Computed values

Within DFT-r2SCAN, Al9Ga2Zn (P4/mmm, no. 123) is found to have a principal component of the electric field gradient at the zinc site of -0.25 ×10²¹ V/m², a Zn quadrupolar asymmetry parameter ηQ of 0.00, an absolute value of eQV_zz/h at the zinc nucleus of 0.724 MHz and a frequency of the uppermost Zn NQR line of 0.217 MHz.
Within DFT-r2SCAN, IrRu11Ba20O48 (Pm, no. 6) is found to have a magnetization M of 0.01 μ_B/atom.